Computed values

Crystal; Space group; Method; Calculated E_gap [eV]
tetragonal Al₄CoNi₃; P4/mmm; HSE06; 0.00